Simulation summary

| compound | space group | case | theory | result |
|---|---|---|---|---|
| In3AsS2 | Immm | (100) surface, 7.9 Å film | r2SCAN meta-GGA | average nearest-neighbour interatomic distance 2.644 Å; separation of the film's two opposite outermost atomic planes 7.913 Å; minimum interatomic distance 2.516 Å |
| MgYGe | I4/mmm | (0 0 1) slab, thickness t = 22.7 Å | HSEsol | DOS within ~0.2 eV of EF 0.247 states/eV per atom |